Calculated properties

| Crystal | Symmetry | Functional | Maximum local magnetic moment [μB] | Volume magnetization μ_0M [T] | Energy of the lowest non-ferromagnetic order relative to the ferromagnetic state [meV per magnetic atom] |
|---|---|---|---|---|---|
| CrF₆NaV | R3, no. 146 | r2SCAN+U | 2.36 | 0.00 | -16 |